First-principles data

PBEsol gives the (110) surface of TaMn [Pm-3m] (no spin) a work function of 4.72 eV.
r2SCAN+rVV10 gives CuSmAsO [No. 129] a volume of 16.6 Å³ per atom.
TASK predicts that BeBON [No. 187] has a calculated excess of the least direct gap over the band gap in TASK of 0.00 eV.
r2SCAN predicts that PtPdTe2 [No. 164] has a net moment of 0.00 μB per atom.
r2SCAN+U gives Mo2BaO4 [No. 62] a largest atomic moment of 1.76 μB, a magnetisation of 0.00 T and a lead of parallel spins over the best other order of -46 meV per magnetic atom.
r2SCAN gives lithium strontium vanadate [No. 82] a density of 3.63 g/cm³, an energy above competing phases of 37 meV/atom and a cohesive energy of 5.64 eV/atom.
r2SCAN predicts that β-KSiH3 [Pnma] has an energy of formation of -0.19 eV per atom.
r2SCAN gives Ba2PbSbO6 [C2/m] a density of 7.50 g/cm³, an energy above competing phases of -2 meV/atom, a cohesive energy of 4.82 eV/atom and a states at Fermi level of 0.12 per eV per atom.
HSE06 predicts that Sc2Ge5Te9 [No. 157] has a calculated band gap of 0.00 eV.
r2SCAN gives Mg3B4O [No. 166] a bulk modulus of 155 GPa.
r2SCAN, with independent particles gives Cu3BiPb2O7 [No. 47] (gap: HSE06) a thickness for an optical density of 3 at 193 nm of 67 nm, a film's refractive index n at 193 nm of 1.91 and a film's extinction coefficient k at 193 nm of 1.58.
HSEsol gives strontium carbodiimide [No. 58] a net moment of 0.00 μB per atom.
r2SCAN gives Ga3Pt3Si4 [No. 229] a volume of 15.9 Å³ per atom.
PBEsol gives Sc4TlKTe8 [No. 160] a volume of 33.5 Å³ per atom.
r2SCAN gives the (331) surface of TiMnFeSi [F-43m] a surface energy of 2.03 J/m².
r2SCAN+U gives AgCu3O2 [Ibam] a volume of 14.1 Å³ per atom.